Computed values

| Crystal | Symmetry | Method | V/N [A^3/atom] |
|---|---|---|---|
| MgP₂O₆ | C2/c | r2SCAN | 11.3 |